DFT results

Crystal	Space group	Functional	Magnetic moment per atom [μ_B/atom]
Cs3NbCl7	P4/mbm	r²SCAN+rVV10	0.09
NaTl3VCl6	R-3m	r²SCAN+U+rVV10	0.00
CeNi5	P6/mmm	r2SCAN meta-GGA	0.19
NpBi	Fm-3m	r²SCAN+rVV10	2.00
CaCr2Al10	P4/nmm	r2SCAN meta-GGA	0.00
CaMnZnP	P4/nmm	r2SCAN meta-GGA	0.00
KYbFeO3	Cmcm	r²SCAN+U	0.50
TiMnCu4Zn2	P4/mmm	r2SCAN meta-GGA	0.00
Fe5Cr(PO4)6	R3	r²SCAN+U	0.06
stannite copper manganese tin selenide	-	r2SCAN meta-GGA	0.00
CeNiRu2B2	Cmmm	r2SCAN meta-GGA	0.07
Ra2NiTe3O12	R-3m	r²SCAN+U	0.00
tolbachite (cupric chloride)	C2/m	r²SCAN+U+rVV10	0.00
V2Fe3Al	P4/mmm	r2SCAN meta-GGA	0.00
Ti2FeIr2CuAl2	P-4m2	r2SCAN meta-GGA	0.00
Ca2FeAlO5	Pnma	r²SCAN+U	0.00